* orthorhombic H5ScSn in Immm: RPA@r2SCAN energy of formation 0.19 eV/atom
* 15R-zinc sulphide in R3m: r2SCAN meta-GGA energy of formation -1.00 eV/atom; vs measured: ZnS (F-43m): formation enthalpy = -205.98 kJ/mol (298 K, more stable of two crystalline forms)
* orthorhombic Nb2S5 in Pmma: MACE-MPA-0 (machine-learned potential) energy of formation -0.54 eV/atom
* tetragonal IrTa in P4/nmm: HSE06 hybrid DFT (remark: doubtful: it includes the strain energy of another functional's geometry) energy of formation -0.48 eV/atom
* YVO4 in I41/amd: r2SCAN meta-GGA energy of formation -3.34 eV/atom
* tetragonal CdRhSi2 in P4/nmm: r2SCAN meta-GGA energy of formation -0.23 eV/atom
* monoclinic MoPdS4 in P21/c: SevenNet-0 (machine-learned potential) energy of formation -0.32 eV/atom
* tetragonal CoIr4Ta3 in P4/mmm: MACE-MPA-0 (machine-learned potential) energy of formation -0.40 eV/atom
* Cu3FeS4 in I-42m: BLYP (remark: doubtful: it includes the strain energy of another functional's geometry) energy of formation -0.29 eV/atom
* hexagonal Al3CuNiPdZr3 in P-6: WC (remark: doubtful: it includes the strain energy of another functional's geometry) energy of formation -0.63 eV/atom
* monoclinic Ag2AsS3SeZn in Cc: r2SCAN meta-GGA energy of formation -0.25 eV/atom
* tetragonal GaI4Na3 in I4/mmm: HSE06 hybrid DFT energy of formation -1.20 eV/atom
* tetragonal Au2CeSn2 in I4/mmm: r2SCAN meta-GGA energy of formation -0.52 eV/atom
* MgSO in Imm2: MS1 energy of formation -1.33 eV/atom
* trigonal C4Nb2SiTi in P3m1: r2SCAN meta-GGA energy of formation -0.14 eV/atom
* orthorhombic As4Hf3O2Zr in Amm2: MACE-MPA-0 (machine-learned potential) energy of formation -1.41 eV/atom